First-principles data

Compound	Space group	Theory	Result
Cu<sub>3</sub>Fe(PO<sub>4</sub>)<sub>4</sub>	Pm	hybrid DFT (HSE06)	high-frequency dielectric constant 4.56; optical refractive index 2.14; optical birefringence 0.709; electronic zero-frequency reflectivity R(0) 0.131; electronic part of the polarisability (α<sub>el</sub>) 38.5 Å³ per formula unit
Pb<sub>2</sub>PdBr<sub>6</sub>	P2<sub>1</sub>/c	r2SCAN and r2SCAN+rVV10	high-frequency dielectric constant 6.29; lattice contribution to the permittivity ε<sub>latt</sub> 20.2; optical refractive index 2.51; optical birefringence 0.126; electronic zero-frequency reflectivity R(0) 0.185; electronic part of the polarisability (α<sub>el</sub>) 39.8 Å³ per formula unit